Calculated properties

[r²SCAN on HSE06 geometries] 4H-silicon carbide in P63mc, hexagonal, Pd replacing Si (PdSi), 4H polytype, charge 0, spin 1, on the hexagonal site of Si, about Cs symmetry, nucleus: C with 3 Si at 1.85 Å and 1 Pd at 2.08 Å, 2.08 Å from the atom with the most spin (remark: the ground state is unsure; in a test radical the isotropic part was over 25% off the all-electron value): isotropic ¹³C hyperfine coupling a = 31.1 MHz, axial ¹³C hyperfine coupling b (A∥ = a + 2b) = 14.8 MHz
[r²SCAN on HSE06 geometries] C in Fd-3m, As on C's site next to N on C's site, charge +1, spin 1/2, about Cs symmetry, nucleus: C with 4 C at 1.53 to 1.55 Å, 2.34 Å from the atom with the most spin (remark: in a test radical the isotropic part was over 25% off the all-electron value): isotropic ¹³C hyperfine coupling a = 26.6 MHz, axial ¹³C hyperfine coupling b (A∥ = a + 2b) = 2.45 MHz